With r2SCAN+D3(BJ)-ATM, we obtain for K6Au2Se3S (R3) (remark: doubtful: it includes the strain energy of another functional's geometry) a mixing energy relative to K3AuSe2 and K3AuS2 in the R-3c structure of 1.261 meV per atom.